{"formula": "Σ19 (532)[-111] symmetric tilt grain boundary in diamond-cubic Ge", "xc": "PBEsol", "remark": "not checked against measurements; a lower structure may exist; may depend on the cell's size", "grain boundary energy [J/m²]": 0.629}
{"formula": "alpha-alumina", "case": "H_i-Mg_Al, charge +1, spin 1/2, about C1 symmetry, nucleus: Al with 6 O at 1.84 to 2.05 Å, 1.99 Å from the atom with the most spin", "xc": "PBEsol on HSE06 geometries", "remark": "this charge is never the stable one; the isotropic part lacks core polarization", "isotropic ²⁷Al hyperfine coupling a [MHz]": -11.5, "axial ²⁷Al hyperfine coupling b (A∥ = a + 2b) [MHz]": 0.54}
{"formula": "a-InGaZnO4 at a low density of 5.53 g/cm³", "case": "Zn atom (bonded to 4 O at 1.84 to 2.12 Å), defect-free, quenched sample 3", "xc": "LAK on r2SCAN geometries", "remark": "such values missed their lab check; a learned potential made the glass", "quadrupole coupling C_Q of ⁶⁷Zn [MHz]": -30.7}
{"formula": "CH3CH(CH3)NCH2* on Al/Ni-terminated NiAl(110)", "xc": "rev-vdW-DF2", "remark": "this method missed its lab check", "adsorption energy (negative if bound) [eV]": -1.23, "formation energy (against CH4(g), NH3(g) and H2(g)) [eV]": 2.94}